First-principles data

When a C atom (bonded to 2 O and C, and to O of the surface) of intact adsorbed EtCOOH on bare m-HfO2(-111) surface (areal coverage of 0.76 per square nanometer) is calculated with HSE06 ΔSCF on r²SCAN+rVV10 geometries (remark: its lab check passed, but had no case like this; at best metastable, as a reacted form is lower; a bond of the surface opens), the C 1s binding energy (referenced to the vacuum level of the adsorbate-free surface, calibrated to one measured line) is 294.46 eV.